According to PBEsol, BiAgO2 (No. 12) has a hole effective mass (harmonic mean over directions) of 1.594 m₀.
According to PBE, ZnMg3O4 (No. 221) has a calculated band gap Eg of 2.3 eV.